First-principles data

TaSiAs(100) surface (P4/nmm, #129), 8.7 Å thick by LDA -> N(E) within ~0.2 eV of EF 0.469 states/eV per atom